DFT results

At the r²SCAN+SOC level, lithium replacing mercury in AgHg$_{2}$InTe$_{4}$ in I-42m, no. 121 (1 in 8) (remark: doubtful: it includes the strain energy of another functional's geometry) shows a substitution energy of -1.2 eV. According to B3LYP, neutral oxygen in an interstitial position in GaIn$_{6}$N$_{7}$ in Imm2, no. 44 (28-atom cell) has a calculated largest energy gap near the Fermi level of 1.093 eV and a calculated occupied-unoccupied gap of 1.093 eV.